Computed values

crystal & space group & case & method & remark & result \\
\hline
Ca$_4$ZnAl & P4/mmm & (110) surface plane, t$_{film}$ = 7.8 Å & r2SCAN & doubtful & density of states within about 0.2 eV of the Fermi level 0.747 states/eV per atom \\
YZrSb & I4/mmm & Pb$_{\mathrm{Sb}}$ center, 1 in every 10 substituted & PBEsol & - & substitution energy 1.32 eV \\